Simulation summary

Q: What does r2SCAN+rVV10 give for Cs2PbBr4 (I4/mmm)?
A: The E_f is -1.62 eV/atom.

Q: What does r2SCAN+rVV10 give for CaHgSe2 (No. 31)?
A: The E_f is -1.08 eV/atom.